With r²SCAN, we obtain for CoRuCuAl2 (space group P4mm, No. 99) (1:1 superlattice) an atomic volume of 12 A^3/atom. With PBEsol, we obtain for TaNbMn2Ni4 (space group P4/mmm) (1 + 1 superlattice) a net magnetization of 0.6 μB per atom. Calculations on InAl2NAs2 (space group P3m1, No. 156) with revTPSS yield an atomic volume of 20 A^3/atom. Calculations on Cu2SnSTe2 (space group Imm2, No. 44) with r²SCAN yield a DOS near EF (about ±0.4 eV) of 0.238 states/eV per atom. With TASK, we obtain for Nb4Se3S3 (space group P-1, No. 2) (2:2 superlattice) (remark: doubtful: the cells may differ in a second way, such as a distortion that only some of them made, so their differences needn't come from the stated change) a DOS near EF (about ±0.4 eV) of 0.400 states/eV per atom. With PBEsol, we obtain for CoPdB2 (space group P21/c, No. 14) (2:2 superlattice) a DOS near EF (about ±0.4 eV) of 0.468 states/eV per atom, a shear modulus (VRH average) of 86.37 GPa, an E_Hill of 235.1 GPa, a VRH Poisson's ratio of 0.361, a longitudinal sound velocity vl (polycrystalline) of 6.745 km s⁻¹ and a polycrystalline shear wave velocity of 3.144 km s⁻¹. With MACE-MPA-0 (machine-learned potential), we obtain for HfZrIr3Ni3 (space group Pmm2, No. 25) (1:1 superlattice) a Debye temperature from elastic constants of 381.2 K. With r²SCAN, we obtain for BaEuZn4Si3Ge (space group Cm, No. 8) (2:2 superlattice) a formation enthalpy of -0.4 eV atom⁻¹. With PET-OMat-S (machine-learned potential), we obtain for CeIrSi (space group I41md, No. 109) a formation enthalpy of -0.9 eV atom⁻¹. Calculations on Si2SnGe (space group P-4m2, No. 115) (3:3 superlattice) with MACE-MPA-0 (machine-learned potential) yield a shear modulus (VRH average) of 30.31 GPa, an E_Hill of 79.36 GPa, a VRH Poisson's ratio of 0.309, a Vickers hardness predicted by an empirical model of 4.577 GPa, a longitudinal sound velocity vl (polycrystalline) of 5.115 km s⁻¹ and a polycrystalline shear wave velocity of 2.688 km s⁻¹. With r²SCAN, we obtain for Cu3In (space group Pmmn) a formation enthalpy of 0.0 eV atom⁻¹. With r²SCAN, we obtain for Mo2B3 (space group Cmcm, No. 63) a formation enthalpy of -0.4 eV atom⁻¹.